Q: What does r²SCAN give for Zr₂Nb₂Rh (I4/mmm)?
A: The electrical resistivity along the a axis at 300 K is 28 uOhm cm and the resistivity parallel to c at 300 K is 82 uOhm cm.

Q: What does r²SCAN give for RhAsS (Pca2₁)?
A: The bandgap temperature coefficient dE_g/dT at 300 K is -0.38 meV/K, the energy gap shift due to zero-point motion is -78 meV, the band gap renormalization at 300 K is -148 meV, the change in band gap from 0 to 300 K is -70 meV and the mean optical dielectric constant is 16.30.